Q: What does r2SCAN give for GdIn3O6 (space group Pcca)?
A: The volume is 14 Å³ per atom.